Computed values

Formula  Symmetry  System  Method  Remark  Surface energy [J/m2]
Ta-Nb compound TaNb3  Fm-3m, no. 225  (110) slab, thickness t = 4.6 Å  WC  doubtful: it includes the strain energy of another functional's geometry  2.38
PtNiSi2 (platinum nickel silicide)  Pmc21, no. 26  (010) slab, thickness t = 17.3 Å  r²SCAN+rVV10  doubtful: it includes the strain energy of another functional's geometry  2.48